Calculated properties

1. orthorhombic CdZnSeTe [Pmm2, #25], (001) in-plane biaxial strain of -2%: LDA volume 26.3 Å³/atom